DFT results

Crystal & Space group & Method & Total magnetic moment per atom [Bohr magnetons per atom] \\
\hline
Gd2S3-type Sc$_2$O$_3$ & - & DFT (r2SCAN) & 0.00 \\
Ag2RuTaO6 & R-3 & hybrid DFT (HSE06) & 0.00 \\